First-principles data

With HSE06 on r2SCAN geometries, we obtain for an O atom (bonded to 1 In, 1 Ga and 1 Zn; to 1 In, 1 Ga and 2 Zn without the defect; 1.85 Å from the defect) at an O vacancy (charge +2; the missing O was bonded to 1 In and 3 Zn; nearest metals In at 2.2 Å, Zn at 2.3 Å, Zn at 2.4 Å, Zn at 2.5 Å and Ga at 3.6 Å) in a-InGaZnO4 at a low density of 5.24 g/cm³ (remark: such values missed their lab check; a learned potential made the glass; includes a lasting rearrangement of the glass) a quadrupole coupling C_Q of ¹⁷O of 5.99 MHz.